Calculated properties

PBEsol + defect scattering theory gives P on Si's site near Si on Ni's site in Ni2Si [No. 62] (replacing one 4c Ni atom whose nearest neighbor is Si at 2.32 Å) (remark: not checked against measurements) an isotropic average of the dilute-limit defect resistivity per at.% of 28.1 μΩ cm per at.%.
CCSD(T)//ωB97X-D3(BJ) predicts that the dissociative attachment process e + TaCl2Br3 → Br⁻ + TaCl2Br2 in the gas phase (remark: not checked against measurements) has a 0 K thermochemical threshold energy of -0.41 eV.
RPBE on r2SCAN geometries gives an Be atom occupying an Ru site in amorphous Ru80P20 (avg. over sites) (remark: not checked against measurements; a learned potential made the glass) an energy of substitution with Be and Ru chemical potentials taken from the bulk elements of -0.37 eV.
r2SCAN+rVV10//rev-vdW-DF2 predicts that Al(CH3CH(CH2)CH3)Cl2 adsorbed on Al/Cu-terminated η2-CuAl(001) (axes b < c < a) (remark: the same calculation in rev-vdW-DF2 missed its lab check on binding energies) has a free energy of adsorption with harmonic vibrational contributions at 200 °C and 10 Pa of -1.00 eV, a free energy of adsorption with harmonic vibrational contributions at 300 °C and 10 Pa of -0.71 eV and a free energy of adsorption with harmonic vibrational contributions at 400 °C and 10 Pa of -0.43 eV.
rev-vdW-DF2 predicts that SiH2Cl2 adsorbate on RuSi(110) in the CsCl structure, terminated by both Ru and Si, carrying 14.4 preadsorbed Si per nm² (surface cell area 0.97 nm²) (remark: this method missed its lab check on clean surfaces) has an E_ads (negative if bound) of -0.38 eV.
binary-encounter-Bethe (BEB) theory on G0W0 levels//ωB97X-D3(BJ) predicts that gaseous RhMe3 (name: trimethylrhodium) (remark: not checked against measurements) has a total electron impact ionisation cross-section at 70 eV of 18.1 Å², a total electron impact ionisation cross-section at 100 eV of 17.5 Å², a total electron impact ionisation cross-section at 200 eV of 13.8 Å², a total electron impact ionisation cross-section at 500 eV of 8.11 Å² and a total electron impact ionisation cross-section at 1000 eV of 4.92 Å².
r2SCAN gives a suspended (10-10)-oriented film, 0.76 nm in thickness, of Al3Ni2 [No. 164] (7 atomic layers thick, Al-terminated top and bottom, current in the [1-210] direction at 300 K, site-projected within atomic spheres) a ballistic conductance projected onto layer 1 from the top (Al), normalised to the total of 3.6 %, a G_layer/G_total (ballistic, layer 2 from the top, Al/Ni) of 20.2 %, a G_layer/G_total (ballistic, layer 3 from the top, Al/Ni) of 25.4 % and a ballistic conductance projected onto layer 4 from the top (Al), normalised to the total of 1.4 %.
r2SCAN+rVV10//rev-vdW-DF2 gives the reaction Si2Cl6* → 2 SiCl3* on Si-terminated PtSi(011) (axes b < a < c) precovered with 5.7 Cl per nm² (surface cell area 1.58 nm²) (remark: the same calculation in rev-vdW-DF2 missed its lab check on clean surfaces' barriers; the layer rearranges into a higher form than its reference, and a lower one may exist; a lower path, on which other bonds change too, may exist) an apparent activation energy relative to the gas-phase reactant of 3.62 eV.
RPBE//r2SCAN+rVV10 predicts that the etch step (*Si)(*SiH)2SiH + Br(g) → (*Si)(*SiH)2Si• + HBr(g) (Br• taking H) on H-Si(110) surface with each top Si atom singly terminated (1.25 nm² surface cell) (remark: not checked against measurements; without the halogen atom's spin-orbit coupling) has a reaction energy ΔEr (free reactants → free products) of -0.54 eV and an E(adsorbed products) − E(separated reactants) of -0.58 eV.
PBEsol on rescaled r2SCAN geometries predicts that a suspended (101)-oriented film, 1.12 nm in thickness, of Al2Cu [No. 140] (18 atomic planes, both sides ending in Al 0.34 Å above the adjacent Cu plane as cut, ordered Cl overlayer adsorbed on the upper side at 4.3 atoms nm⁻², current in the [010] direction at 300 K) (remark: not checked against measurements; for the clean film: partly reconstructed from the ideal cut) has a ballistic conductance normalised by that of the bare film for the same transport direction of 0.784.
r2SCAN predicts that F on O's site next to Si on La's site in hexagonal La2O3 [P-3m1] (charge +2, at a 6-fold site of O, Cs symmetry, local vibrational mode: the 3rd highest of 4, mostly of atoms other than the defect's Si and F) (remark: its lab check passed, but had no case like this) has a harmonic vibrational frequency shift on substituting ³⁰Si for the defect's ²⁸Si of -0.8 cm^-1 and a harmonic wavenumber shift Δν for ¹⁸O-for-¹⁶O substitution at one oxygen atom 1.68 Å from the defect's silicon of -10.8 cm^-1.
LAK on r2SCAN geometries predicts that cubic ZnS (F-43m) doped with I on 3.12% of the S sites (8.0×10²⁰ cm⁻³) (without spin-orbit coupling, periodic arrangement of neutral dopant atoms, undoped bulk r2SCAN cell dimensions) (remark: not checked against measurements) has an EF − EC (rigid-band approximation, undoped host at the same electron concentration) of 0.923 eV and a D(EF) for rigid bands of the pure host at matched electron density of 3.3e+21 per eV per cm³.